Simulation summary

## ordered Cd₀.₇₅Mg₀.₁₂₅Zn₀.₁₂₅S₀.₇₅Se₀.₂₅ (Fmm2), +1.2% isotropic strain within the (010) plane
DFT-r2SCAN results
d_max from Zn to its first coordination shell: 2.385 angstrom
(010) out-of-plane strain: -1.155 %

## ordered Cd₀.₆Zn₀.₄Te₀.₈Se₀.₂ (Cm), at 3 GPa
DFT-HSE06 results
d_max from Zn to its first coordination shell: 2.636 angstrom
relative volume change: -5.785 %

## Ba4Zn3Al (Pmm2)
DFT-r2SCAN results
d_max from Zn to its first coordination shell: 2.498 angstrom

## PbZn₂O₃ (Immm), at 5 GPa
DFT-HSE06 results
d_max from Zn to its first coordination shell: 2.112 angstrom
relative volume change: -3.387 %

## Ag₃Zn₆Ga₂BO₁₂ (I222), +2.25% isotropic strain within the (010) plane
DFT-r2SCAN results
d_max from Zn to its first coordination shell: 2.023 angstrom
(010) out-of-plane strain: -3.912 %

## Sc₂Ni₂Zn (Immm), -0.75% isotropic strain within the (010) plane
DFT-r2SCAN results
d_max from Zn to its first coordination shell: 2.470 angstrom
(010) out-of-plane strain: 0.649 %

## AgZn₅ (Cmmm)
DFT-r2SCAN results
d_max from Zn to its first coordination shell: 2.802 angstrom

## Mn₆ZnSn (Pm), at 4 GPa
DFT-PBEsol results
d_max from Zn to its first coordination shell: 2.688 angstrom
relative volume change: -2.830 %